The (10-10) surface of AgSb3 (space group R-3m) (12.1 Å thick film) was studied in r2SCAN+D3(BJ), where its work function equals 4.28 eV. Fluorine replacing oxygen (site 1 of 2) in BaO2 (space group Cmce) (sublattice concentration 1/16) was studied in mTASK, where its total spin moment per cell equals 1 μB and its maximum atom-resolved spin moment equals 0.416 μB. Within r2SCAN+SOC, Cd substituting for Ga in Sr3Ga2As4 (space group C2/m) (1 in 6) is found to have a DOS near EF (about ±0.4 eV) of 0.226 states/eV per atom. Within DFT (PBEsol), neutral antisite zirconium on the titanium sublattice (site 5 of 5) in ordered Zr0.25Ti0.75Si0.875Ge0.125 (space group Cm) (32-atom host supercell) is found to have a DOS near EF (about ±0.4 eV) of 0.381 states/eV per atom. WPt4 (space group I4/m) was studied in BEEF-vdW, where its DOS near EF (about ±0.4 eV) equals 0.820 states/eV per atom. Rb2CdF2Cl2 (space group I4/mmm) was studied in HSE06 hybrid DFT, where its theoretical electronic band gap equals 5.30 eV. ScAu5 (space group P-62m) was studied in WC (remark: doubtful: it includes the strain energy of another functional's geometry), where its formation energy equals -0.43 eV/atom. Within r2SCAN+rVV10, a neutral Te-on-Mo antisite (site 1 of 3) in TaMo3Se6Te2 (space group Cm) (24-atom cell) (remark: doubtful: the average over energy may be far from the value at the Fermi level itself, and can even change the other way) is found to have a DOS near EF (about ±0.4 eV) of 0.223 states/eV per atom. Within HSE06 hybrid DFT, the (010) surface of Cs2SrZn2Se4 (space group C2/m) (8.5 Å film) is found to have a ⟨dNN⟩ of 2.707 Å, an extent of the slab's atomic coordinates along the surface normal of 6.821 Å and a separation of the closest pair of atoms of 2.277 Å. Within HSE06 hybrid DFT, chlorine replacing oxygen in YAsO (space group Cm) (sublattice concentration 1/10) is found to have a DOS near EF (about ±0.4 eV) of 0.118 states/eV per atom. Within SevenNet-l3i5 (machine-learned potential), iron replacing cobalt in Co2NiAgAl4 (space group C2/m) (sublattice concentration 1/8) (remark: doubtful: it relaxed to a cell whose proportions differ from the given one's by over 8%) is found to have a ΔE_sub of 0.40 eV. Within PBEsol+DMFT, SrCo2N2 (space group I4/mcm) is found to have a largest long-lived d-shell local moment in the paramagnetic state of 0.057 μB, a largest equal-time local magnetic moment of any d shell of 1.505 μB and a quasiparticle mass renormalization of 1.349.